{"formula": "C-type O3Y2", "case": "Zr-F pair (Zr(Y)–F(O)), charge -1, spin 1/2, on the Y site with 6 O at a mean 2.28 Å, about C1 symmetry, nucleus: Y with 5 O at 2.22 to 2.35 Å and 1 F at 2.31 Å, with the most spin", "xc": "r²SCAN on HSE06 geometries", "remark": "hardly checked against measurements for such a metal; the orbital term is left out, and may be large; the isotropic part lacks core polarization", "A_iso(⁸⁹Y) [MHz]": -49.9, "anisotropic ⁸⁹Y hyperfine parameter b (A∥ = a + 2b) [MHz]": -2.92}